First-principles data

crystal & theory & remark & result \\
\hline
F diffusion along the (11-24)[1-100] symmetric tilt grain boundary in hcp Ru & RPBE & the same calculation in r2SCAN missed its lab check & migration barrier of the interstitial F (along [1-100]) 1.13 eV; migration barrier of the interstitial F (along [22-4-3]) 1.07 eV \\
F diffusion along the Σ17 (530)[001] symmetric tilt grain boundary in bcc Mo & DFT (PBEsol) & the same calculation in r2SCAN missed its lab check & migration barrier of the interstitial F (along [001]) 0.78 eV; migration barrier of the interstitial F (along [3-50]) 1.48 eV \\